clean Ru(0001), band of the in-plane vibration of H bonded to three Ru (the lower in wavenumber of 2 such; one mode per cell) at the reacting site after the step aniline → NHPh* + H* (aniline dissociates at a bond to H), lateral cell size 1.0 nm² | rev-vdW-DF2 (remark: not checked against measurements; the product may have lower forms) | out-of-plane IR intensity per cell: 0.4 km/mol
β-gallia, C_O-v_O pair, O site (4 × Ga, 1.87–2.08 Å) + O site (3 × Ga, 1.84–1.94 Å), q = +2 | r2SCAN meta-GGA (remark: such values missed their lab check, which had only other elements) | initial-state shift in Ga 2p core-electron binding energy (ΔCEBE) from its perfect-crystal value, for a single atom 1.7 Å from the defect center: 0.71 eV | initial-state shift in Ga 2p core-electron binding energy (ΔCEBE) from its perfect-crystal value, for a single atom 2.4 Å from the defect center: 0.36 eV | initial-state shift in Ga 2p core-electron binding energy (ΔCEBE) from its perfect-crystal value, for a single atom 2.7 Å from the defect center: 1.44 eV | initial-state shift in Ga 2p core-electron binding energy (ΔCEBE) from its perfect-crystal value, for a single atom 2.8 Å from the defect center: 0.95 eV | initial-state shift in Ga 2p core-electron binding energy (ΔCEBE) from its perfect-crystal value, for a single atom 3.0 Å from the defect center: 0.90 eV | initial-state shift in Ga 2p core-electron binding energy (ΔCEBE) from its perfect-crystal value, for a single atom 3.2 Å from the defect center: 0.38 eV
decomposition of surface-bound CH3CH2CH2C to surface-bound CH3CH2CHC and hydrogen adatom on Co(0001) | harmonic transition-state theory on rev-vdW-DF2 (remark: this method missed its lab check on barriers) | log10 of the forward rate constant in s⁻¹ at 200 °C: 8.5 | log10 of the forward rate constant in s⁻¹ at 300 °C: 9.3 | log10 of the forward rate constant in s⁻¹ at 400 °C: 9.8 | log10 of the reverse reaction rate per site in s⁻¹ at unit coverages and 300 °C: 8.2
amorphous InGaZnO4 cooled from the melt at 3 K/ps, O atom (bonded to 1 In, 1 Ga and 2 Zn at 1.90 to 2.25 Å), undefected host, quenched structure no. 2 | r2SCAN with semicore states (remark: such values missed their lab check; a learned potential made the glass) | C_Q(¹⁷O): -2.45 MHz
adsorbed O atom on CH3C-precovered Rh(111), CH3C precoverage 6.0 × 10¹⁴ cm⁻², simulation cell of 1.01 nm² in the surface plane | optB88-vdW//rev-vdW-DF2 (remark: the same calculation in rev-vdW-DF2 missed its lab check on clean surfaces) | reaction energy of formation from gaseous H2O and gaseous H2: 0.43 eV | change in adsorption energy relative to the clean surface (positive = weaker binding): 0.27 eV
Co_2 cluster on monolayer MoSe2, most stable structure located, not reacted with the substrate | HSE06+D3(BJ)//r2SCAN+rVV10 (remark: the same calculation in r2SCAN+rVV10 missed its lab check; rests on an intact structure that is metastable against reacting with the surface) | cluster binding energy per atom vs. separated adatoms on the surface (positive = bound): 0.26 eV | dissociation energy for loss of one atom as an isolated adatom: 0.51 eV | average binding energy per atom of the supported cluster, free-atom reference (positive = bound): 1.47 eV
gas-phase dissociative electron attachment e⁻ + TeH(OEt) → Te(OEt) + H⁻ | CCSD(T)//ωB97X-D3(BJ) (remark: not checked against measurements) | 0 K thermochemical limit for the reaction: 1.92 eV
methylated amorphous SiO2 (a model of SiOCH), with 2.8 Si-CH3 and 1.4 OH per nm², reaction C2F3O2* + H2 → CF3COOH + H* at a full inhibitor layer of CF3COOH (bound by CF3COOH + OH* → C2O2F3* + H2O; 0.7 per nm²), 1.45 nm² cell, gas at 10 Pa | transition-state theory on r2SCAN+rVV10 (remark: this method missed its lab check on layers' densities and losses; one patch of a glass that a learned potential made; the slab may have a lower form) | log10 of the site-normalized net reaction rate in s⁻¹ at 150 °C, with competing channels neglected: -19.4 | log10 of the site-normalized net reaction rate in s⁻¹ at 250 °C, with competing channels neglected: -15.3 | log10 of the site-normalized net reaction rate in s⁻¹ at 350 °C, with competing channels neglected: -12.5 | log10 of the site-normalized net reaction rate in s⁻¹ at 450 °C, with competing channels neglected: -10.5
cleavage of the Ge–O bond by aqueous OH⁻ in the GeCl(OH)2-OGeH3 cluster model of GeO2, associative pathway, 3 additional explicit waters, etchant concentration 1 mol/L | PBE0-D3(BJ)/SMD//B3LYP-D4 (remark: this method missed its lab check) | relative Gibbs energy of the post-reaction complex (25 °C, separated reactants as zero): -33.5 kJ mol⁻¹
gas-phase dissociative ionization e⁻ + GaMe(OSiH3) → GaMe + SiH3O⁺ (rearranged) + 2 e⁻ | PBE0-D3(BJ)//ωB97X-D3(BJ) (remark: not checked against measurements) | 0 K thermochemical limit for the reaction: 9.38 eV
baddeleyite-type hafnium dioxide, N_O-H_i pair, charge +1, spin 1/2, on the O site with 3 Hf at a mean 2.08 Å, about C1 symmetry, nucleus: Hf with 6 O at 2.03 to 2.21 Å and 1 N at 2.50 Å, 2.5 Å from the atom with the most spin | r2SCAN on HSE06 geometries (remark: this charge is never the stable one; the isotropic part lacks core polarization) | isotropic component of the ¹⁷⁷Hf hyperfine tensor: 2.89 MHz | b(¹⁷⁷Hf) in A∥ = a + 2b: 5.85 MHz
zinc telluride (ZnTe), Cr_i, under the most favourable growth conditions for the dopant, Δμ_Cr = 0 eV relative to the elemental phase | r2SCAN+rVV10 with HSE06 band edges (remark: a lower state may be missing; the guest may have taken a host atom's site; not checked against measurements) | defect formation energy at the valence band maximum (q = 0): 2.31 eV
TiN (100), bare, reaction MoCl5 → MoCl5* (between the inhibitors) at a full inhibitor layer of aniline (bound by aniline → C6H6N* + ½ H2; 4.5 per nm²), lateral cell area: 1.78 nm² | optB88-vdW//r2SCAN+rVV10 (remark: not checked against measurements; the top may be a constrained point on the way into the layer) | energy of the transition state with respect to the separated reactants: 0.20 eV
the reaction CH3CCHCCH2* → CH2CCHCCH2* + H* on Al/Rh-terminated RhAl(110) | RPBE//rev-vdW-DF2 | forward barrier E_a,fwd, referenced to the adsorbed reactant: 0.47 eV
one He atom on free-standing graphene with a divacancy | RPBE-D3(0) on r2SCAN+rVV10 geometries (remark: r2SCAN+rVV10 missed its lab check on the few such cases measured; partly strain, at r2SCAN+rVV10's lattice constant) | permeation transition-state energy relative to the gas phase: 3.24 eV | penetration barrier relative to the physisorption minimum: 3.26 eV
PtF6_ads + SiH3_ads → PtF5_ads + SiH3F_ads over PtSi(011) with Si termination (cell axes b < a < c) | RPBE//rev-vdW-DF2 (remark: this method puts whole depositions too far uphill) | reaction energy E_rxn, non-interacting separate adsorbates: -0.93 eV
gaseous GeOI, name: iodooxogermanium | PBE0-D3(BJ)//ωB97X-D3(BJ) (remark: not checked against measurements) | vertical ionisation energy (VIE): 9.62 eV | IP_ad (cation rearranges during geometry optimization): 8.25 eV | AEA: 3.42 eV
reaction Cu(Me-amd)* → Cu(CH3NC(CH3)NCH2)* + H* on Cu(111), Me-amd: N,N'-dimethylacetamidinate | r2SCAN+rVV10//rev-vdW-DF2 (remark: the same calculation in rev-vdW-DF2 missed its lab check) | forward barrier E_a,fwd, referenced to the adsorbed reactant: 1.03 eV | E_a,app (from the gas-phase reactant): -2.59 eV
iridium monosilicide (IrSi) (Pnma, orthorhombic), N bound to the Si vacancy | r2SCAN+rVV10 on rescaled r2SCAN geometries (remark: not checked against measurements) | base-10 logarithm of the number of vacancies per host atom needed to bind half of the nitrogen atoms at 100 °C: -15.9 | base-10 logarithm of the number of vacancies per host atom needed to bind half of the nitrogen atoms at 400 °C: -9.1 | base-10 logarithm of the number of vacancies per host atom needed to bind half of the nitrogen atoms at 800 °C: -6.0
amorphous gallium zinc oxide (Ga:Zn = 1:2 in atomic ratio) with interstitial hydrogen, mean value over samples | r2SCAN + transition-state theory (remark: a learned potential made the glass; the activation energy is too high, to judge by measurements) | effective activation energy of defect diffusion, charge state +1, 100 to 400 °C: 1.27 eV
m-zirconium oxide, As_O, ground-state structure at each charge state q | HSE06 hybrid DFT (remark: not checked against measurements) | (+1/-1) charge transition level above the VBM at -1.5% hydrostatic volume change: 3.529 eV | (+1/-1) charge transition level above the VBM at +1.5% hydrostatic volume change: 3.654 eV | CTL (+1/-1) referenced to the valence band edge, -2% in-plane biaxial strain on (001): 3.812 eV | CTL (+1/-1) referenced to the valence band edge, +2% in-plane biaxial strain on (001): 3.450 eV | ε(+1/-1) − E_VBM under [100] uniaxial stress at -1% strain: 3.551 eV | ε(+1/-1) − E_VBM under [100] uniaxial stress at +1% strain: 3.631 eV
Cl-covered Si(111), reaction SiH3(g) + Cl* → SiH3Cl(g) (abstraction by a radical) at a surface Si atom, 1.15 nm² cell | r2SCAN+rVV10 | TS bond length of the new Si-Cl bond: 2.65 angstrom | saddle-point distance R(Si···Cl) of the bond broken in the reaction: 2.19 angstrom
Pt(MeCp)Me3 adsorbed on Si0.5Ge0.5(100)-(2×1), with one Cl on each dimer atom, not dissociated, surface concentration 0.82E14 cm-2 | r2SCAN+rVV10 (remark: one random arrangement of the alloy) | surface deformation energy: 0.00 eV | distortion energy of the adsorbate, E_dist,ads: 0.01 eV | adsorbate-slab interaction energy, excluding deformation energies: -0.52 eV | adsorption energy contribution from nonlocal vdW correlation: -0.39 eV
BaAuSn3 (I4mm, tetragonal), r2SCAN-relaxed structure | r2SCAN with spin–orbit coupling | Fermi velocity averaged over the Fermi surface: 10.4 ×10⁵ m/s
gaseous RhOF2⁻, triplet, anion of: difluorooxorhodium | ωB97X-D3(BJ) | ZPVE: 0.152 eV
bixbyite indium sesquioxide (Ia-3, cubic), Al_In-C_O pair, charge +2, C1 symmetry, local vibrational mode: the highest of 7 | r2SCAN meta-GGA (remark: the structure may be metastable in r2SCAN) | fractional contribution of the defect's carbon atom to the kinetic energy of the mode: 0.62 | fraction of the mode's kinetic energy on an O atom 1.28 Å from the defect's C (larger fraction of 2 such atoms): 0.19 | mode kinetic energy fraction on O at 1.28 Å from the defect C atom (lower value of 2 such neighbors): 0.18 | angular deviation from ⟨100⟩ of the motion of the carbon atom in the defect: 9 °
amorphous multicomponent oxide with In, Ga and Zn cations in a mole ratio of 4:2:3, In atom (bonded to 5 O at 2.09 to 2.56 Å), undefected host, quenched structure no. 2 | LAK on r2SCAN geometries (remark: such values missed their lab check, which had only other elements; a learned potential made the glass; the sign means little, as η is near 1) | C_Q(¹¹⁵In): 151 MHz
hydrolytic cleavage of the silicon–oxygen bond of the SiO2 model compound Si(OH)3-OSi(OH)F2 by H3O⁺ in aqueous acid, associative pathway, 3 additional explicit waters, etchant concentration 1 mol/L | ωB97M-V/C-PCM//B3LYP-D4 (remark: this method missed its lab check; the change with temperature is unreliable; probably too high, as the hydronium must stay beside the bond) | base-10 logarithm of the per-bond Eyring rate in s⁻¹ at 80 °C and an etchant concentration of 1 mol L⁻¹: -1.6 | base-10 logarithm of the per-bond Eyring rate in s⁻¹ at 160 °C and an etchant concentration of 1 mol L⁻¹: -0.7
conversion of NH3 + Zr(OH)3(OZr(OH)3) to Zr(OH)3(NH2) + Zr(OH)4 in water, purely implicit solvation in pure water, undissociated molecules at 1 M | DLPNO-CCSD(T)/CBS//B3LYP-D4 plus ωB97M-V/SMD solvation (remark: checked against only a few measurements) | Gibbs free energy of reaction at 25 °C: 58.3 kJ mol⁻¹
MgNi2Sn (Fm-3m), averaged over orientations, single crystal with fully diffuse surfaces | RPBE + a Boltzmann size-effect model (remark: not checked against measurements; its bulk resistivity comes from a calculation that missed its lab check) | line resistivity at 295 K (5 nm CD, aspect ratio 1): 27.8 uOhm cm | line resistivity at 295 K (10 nm CD, aspect ratio 1): 19.0 uOhm cm | line resistivity at 295 K (20 nm CD, aspect ratio 1): 14.4 uOhm cm | line resistivity at 295 K (50 nm CD, aspect ratio 1): 11.5 uOhm cm
Co adatom formation via Co(CH3N(CH2)CH2CH2N(CH3)CH3)* → Co* + CH3N(CH2)CH2CH2N(CH3)CH3* on the Si-terminated (111) face of CoSi2 | rev-vdW-DF2 (remark: this method missed its lab check) | forward barrier E_a,fwd, referenced to the adsorbed reactant: 0.98 eV
single interstitial Na atom in a-MgSiO3, q = +1, cell-to-cell mean | r2SCAN meta-GGA (remark: not checked against measurements; a learned potential made the glass) | overall barrier to travel 10 Å from the most stable position: 2.25 eV